At the HSE06 level, Mn on Mo's site beside an adatom of H in free-standing monolayer 2H-MoTe2 (remark: the same atoms are lower as another defect; such sites, shapes and spins missed their lab check) shows a shortest H–Te interatomic distance at charge -1 of 1.69 angstrom, a perpendicular height of the H atom above the sheet's outermost atomic plane for q = -1 of 1.35 angstrom, a Bader charge of the H atom in charge state -1 of -0.25 e, a shortest Mn–Te interatomic distance at charge -2 of 2.62 angstrom, a Bader charge of the Mn atom in charge state -2 of 0.86 e and a shortest H–Te interatomic distance at charge -2 of 1.70 angstrom.